First-principles data

formula & space group & case & theory & remark & surface energy [J/m2] \\
\hline
Ge2MoO6 & C2/m & (20-1) surface & r²SCAN+rVV10 & - & 1.37 \\
InRh$_{12}$Sb$_{10}$Se$_{13}$ & P1 & ($\bar{1}$11) surface & r²SCAN+rVV10 & - & 1.16 \\
ZrTaIr$_2$GeSb & P$\bar{4}$m2 & (112) surface & DFT (r2SCAN) & - & 2.12 \\
Cr$_2$Al$_3$SiC & Fd$\bar{3}$m & (311) surface & DFT (PBEsol) & perhaps lowered by a distortion & 0.85 \\
Be$_2$InPN$_4$ & I$\bar{4}$2m & (102) surface & r²SCAN+rVV10 & - & 2.22 \\
Ca$_2$Pd$_7$ZnP$_3$ & I$\bar{4}$m2 & (001) surface & DFT (r2SCAN) & - & 1.18 \\
Li$_9$MgIrPd$_7$In$_6$ & P2 & (012) surface & r²SCAN+rVV10 & - & 1.20 \\
Ta$_{36}$SnSi$_{17}$C$_{18}$ & P$\bar{6}$m2 & (0001) surface & DFT (PBEsol) & - & 2.67 \\
Cd$_{27}$Be$_6$Ga$_2$S$_{35}$ & P1 & (010) surface & DFT (r2SCAN) & - & 0.58 \\
BaSrCu$_4$O$_4$ & I$\bar{4}$m2 & (100) surface & DFT (r2SCAN) & - & 0.66 \\
delafossite AgAlO$_2$ & R$\bar{3}$m & (01$\bar{1}$2) surface & DFT (r2SCAN) & - & 0.99 \\
Zr$_3$Ni$_4$Sn$_3$ & I$\bar{4}$m2 & (116) surface, without spin polarization & DFT (r2SCAN) & - & 1.79 \\
Li$_3$MgBeAl$_7$Sb$_4$Te$_8$ & P1 & (010) surface & r²SCAN+rVV10 & - & 0.31 \\
Tl$_2$Nb$_2$O$_7$ pyrochlore & - & (110) surface & r²SCAN+rVV10 & perhaps lowered by a distortion & 0.88 \\
Nb4FeGa & P4/mcc & (100) surface & DFT (r2SCAN) & - & 2.26 \\
Pd12Ag6Tl & R-3 & (0001) surface & DFT (r2SCAN) & - & 1.24 \\
Cu$_{11}$Sb$_3$ & Amm2 & (001) surface & DFT (r2SCAN) & - & 0.76 \\
Mn4Al4Ge & P4/nmm & (001) surface & DFT (r2SCAN) & - & 1.28 \\
CaAuSb & P6$_3$/mmc & (0001) surface, same orientation, cut at a different position & DFT (r2SCAN) & - & 1.04 \\
alpha-Zn$_3$P$_2$ & - & (101) surface, same orientation, cut at a different position & DFT (r2SCAN) & - & 0.48 \\
TlScTe2 & R-3m & (0001) surface & r²SCAN+rVV10 & - & 0.34 \\
LiC$_{32}$O$_4$N$_2$H$_{33}$ & P1 & (110) surface & r²SCAN+D4 & - & 0.11 \\
NaGaSiO$_4$ & R3 & (21$\bar{3}$1) surface & DFT (r2SCAN) & - & 1.29 \\
RhSF & P4$_2$/mmc & (101) surface & DFT (r2SCAN) & perhaps lowered by a distortion & 0.86 \\